DFT results

At the r2SCAN level, AgInSn intermetallic in Ima2 (remark: metallic, and in good metals electrons carry most of the heat) shows a Wiedemann–Franz electronic thermal conductivity at 300 K of 32 W/mK, a Pugh's ratio B/G of 4.00, a P-wave velocity V_P of 3.16 km s⁻¹, a v_t of 1.37 km s⁻¹, a mean sound velocity v_m of 1.55 km s⁻¹, a Θ_D of 162 K and a glass limit of κ_lat of 0.41 W/mK.
At the r2SCAN level, Sr2Pt5Au5 in Pmmm shows an interband part of Im ε(ω) at a photon energy of 3 eV of 11 and an interband part of Im ε(ω) at a photon energy of 5 eV of 4.7.
According to r2SCAN, BaPdGe3 (barium palladium germanide) in I4mm has an average net Bader charge per Ba atom of 1.26 e, an average net Bader charge per Pd atom of -0.68 e and an average net Bader charge per Ge atom of -0.19 e.
According to r2SCAN, Ca5Pd4In intermetallic in P4/mmm has a lightness (L*) of 84, a colour parameter a* of 0.00, a b* coordinate in CIELAB colour space of 13 and a chroma C* of 13.
As measured, Sm2Si2O7 (phase not stated) has a refractive index of 1.765 (at 589 nm, least principal value). According to r2SCAN shifted to the HSE06 gap, Sm2Si2O7 in P21/c has a refractive index in the long-wavelength limit of 1.81, an ε_inf of 3.27, a real part of the complex refractive index at 589 nm of 1.83, a Δn(λ → ∞) of 0.025, a birefringence Δn at 589 nm of 0.026 and an Abbe number V_d of 62.
According to r2SCAN, EuAu5 in P6/mmm has a D(E_F) with spin-orbit interaction of 0.57 per eV per atom.
At the r2SCAN level, FeCoSi2 (iron cobalt silicide) in Cm shows a formation energy from the elements of -0.29 eV per atom.
According to r2SCAN+rVV10 shifted to the HSE06 gap, C10H13ClN2O4S in C2/m has a n_b(589 nm) of 1.54, an index of refraction at 589 nm along a principal axis tilted 8° from a of 1.78 and a refractive index approximately perpendicular to (001) at a wavelength of 589 nm of 1.90.